Simulation summary

NbTa$_{5}$ [P$\bar{3}$m1], uniaxially strained by +1.5% along [0001]
functional: SCAN
near-Fermi-level density of states (DOS, window half-width ≈ 0.2 eV): 1.307 states/eV per atom

γ-FeSi$_{2}$
functional: HSE06
near-Fermi-level density of states (DOS, window half-width ≈ 0.2 eV): 0.604 states/eV per atom
average Fermi velocity: 6.774 10⁵ m/s

Sn$_{4}$Au$_{3}$Ba$_{2}$As [P$\bar{4}$m2]
functional: HISS
near-Fermi-level density of states (DOS, window half-width ≈ 0.2 eV): 0.340 states/eV per atom

HfGaIr2 [Fm-3m]
functional: HSE06
near-Fermi-level density of states (DOS, window half-width ≈ 0.2 eV): 0.806 states/eV per atom
average Fermi velocity: 3.474 10⁵ m/s

GaPtLaN [P4/nmm], +2.4% strain along the [100] axis, no transverse cell relaxation
functional: r²SCAN
near-Fermi-level density of states (DOS, window half-width ≈ 0.2 eV): 0.314 states/eV per atom
energy relative to the unstrained structure: 5.134 meV atom⁻¹
uniaxial stress σ (positive in tension): 3.949 GPa

rock-salt InP [Fm-3m], +1.6% uniaxial strain along [110]
functional: HSE03
near-Fermi-level density of states (DOS, window half-width ≈ 0.2 eV): 0.459 states/eV per atom
average Fermi velocity: 7.756 10⁵ m/s

Ca3Mg2Ge4 [C2/m]
functional: MS-B86bl
near-Fermi-level density of states (DOS, window half-width ≈ 0.2 eV): 0.259 states/eV per atom

Pt$_{8}$Hf [I4/mmm]
functional: v2-sregTM
near-Fermi-level density of states (DOS, window half-width ≈ 0.2 eV): 0.915 states/eV per atom

Ag$_{5}$Si [Amm2], +3% strain along the [100] axis, no transverse cell relaxation
functional: LDA
near-Fermi-level density of states (DOS, window half-width ≈ 0.2 eV): 0.309 states/eV per atom

Ag2SnPbTe4 [Fmm2], on the lattice of Ag2SnGeTe4
functional: PBEsol
near-Fermi-level density of states (DOS, window half-width ≈ 0.2 eV): 0.073 states/eV per atom

WCo2Ni [P4/mmm]
functional: BEEF-vdW
remark: doubtful: the average over energy may be far from the value at the Fermi level itself, and can even change the other way
near-Fermi-level density of states (DOS, window half-width ≈ 0.2 eV): 0.584 states/eV per atom

SnMn$_{8}$ [I4/mmm]
functional: PBEsol
near-Fermi-level density of states (DOS, window half-width ≈ 0.2 eV): 1.168 states/eV per atom